DFT results

Ra2GdUO6 [Fm-3m] | r2SCAN+U shifted to the HSE06 gap | refractive index at long wavelengths 2.00 | electronic permittivity 4.02 | refractive index at 589 nm 2.04 | Abbe number 38 | onset of direct absorption at 1 per μm 5.38 eV | calculated onset above band gap 1.31 eV
FeZn3 [P63/mmc] | r2SCAN meta-GGA | states at the Fermi level per eV per atom of its element (Fe 3d) 0.80 | states at the Fermi level per eV per atom of its element (Zn 3d) 0.008
Cs2Al2ZrMo6O24 [P-1, No. 2] | r2SCAN meta-GGA | volume 16.7 Å³/atom
TiNb2Pd [P4mm] | r2SCAN meta-GGA | colour CIELAB (L*) 84 | colour CIELAB (a*) 0.00 | colour CIELAB (b*) 7 | colour CIELAB (C*) 7
Fr3Mn2I8 [R-3m, No. 166] | r2SCAN+U+rVV10 | states at Fermi level with spin-orbit coupling 0.41 per eV per atom
ZnSnF4 [P-1, No. 2] | r2SCAN meta-GGA | elastic constant (C45) -3.1 GPa | elastic constant (C46) -2.7 GPa | elastic constant (C56) -6.2 GPa
Rb2KF6 [Pm, No. 6] | r2SCAN meta-GGA | hole mass (normal to the ab plane) 2.9 m_e
CaNi2In [Pmma, No. 51] | r2SCAN meta-GGA | elastic constant (C11) 140 GPa | elastic constant (C12) 62.3 GPa | elastic constant (C13) 23.5 GPa | elastic constant (C22) 144 GPa | elastic constant (C23) 49.7 GPa | elastic constant (C33) 125 GPa
SbF5 [C2/c], 121Sb Mössbauer spectrum | r2SCAN+rVV10 | isomer shift against InSb (Sb) 9.06 mm/s | quadrupole coupling (Sb) -14.61 mm/s | field gradient Vzz (Sb) 33.3 ×10²¹ V/m² | field gradient's asymmetry (Sb) 0.01
SrZnBi2 [I4/mmm, No. 139] | r2SCAN+rVV10 (remark: metallic, and in good metals electrons carry most of the heat) | electronic thermal conductivity by Wiedemann Franz at 300 K (PBEsol + spin-orbit coupling) 5.5 W/(m K) | bulk over shear modulus 1.73 | longitudinal sound speed 2.94 km/s | transverse sound speed 1.68 km/s | mean sound speed 1.87 km/s | Debye temperature 180 K | minimum lattice thermal conductivity 0.37 W/(m K)
CaPt2O6 [P-31m, No. 162] | r2SCAN meta-GGA | net moment 0.22 μB/atom
Ta4AlP [P4/mcc, No. 124] | r2SCAN meta-GGA | mean interband ε2 from 800 to 2500 nm 39
Cu2Sc2Ge4O13 [P21/m, No. 11] | r2SCAN+U | mean spins with what they induce (Cu) 1 μB
FrCm(SeO4)2 [P-3, No. 147] | r2SCAN meta-GGA | net moment 0.00 μB per formula unit
Sn5SbTe4 [I4/mmm, No. 139] | r2SCAN+rVV10 | interband ε2 (0.5 eV) 40 | interband ε2 (0.75 eV) 43 | interband ε2 (1 eV) 45 | interband ε2 (1.25 eV) 67 | interband ε2 (1.5 eV) 78 | interband ε2 (2 eV) 33
Tl5Br2F3 [C2/m, No. 12] | r2SCAN+rVV10 | distance to the next valence band 0.48 eV
beta-lithium phosphate [Pmn21, No. 31] | r2SCAN meta-GGA | field gradient Vzz (P) 0.105 ×10²¹ V/m² | field gradient's asymmetry (P) 0.56
AgMg(SO4)2 [P21/c, No. 14] | r2SCAN meta-GGA | Neel temperature 31 K | mean field temperature 74 K | Curie Weiss temperature -74 K | magnon bandwidth 38 meV | fastest magnon speed 25 km/s
BaCdSbH [P4/nmm, No. 129] | r2SCAN+rVV10 | volume 25.0 Å³/atom
BaSrAg [I4mm, No. 107] | r2SCAN meta-GGA | nearest neighbours (Sr–Ag) 3.38 Å | nearest neighbours (Ba–Ag) 3.52 Å
Cs2SrCaCl6 [Fm-3m, No. 225] | r2SCAN+rVV10 | calculated least direct gap 5.92 eV
PtF6 [Pnma] | r2SCAN+rVV10 | energy of formation -1.25 eV/atom
rock salt terbium monoselenide | r2SCAN meta-GGA | states at the Fermi level 0.47 per eV per atom
AlMo4Se8 [F-43m] | HSE06 hybrid DFT | calculated least direct gap 0.90 eV